Computed values

- Si24TeSe47(10-1) slab (P1, No. 1): r2SCAN+rVV10 surface energy per unit area 0.1 J m-2
- Ca3AuSn3(112) slab (Imm2, No. 44): DFT-r2SCAN surface energy per unit area 0.6 J m-2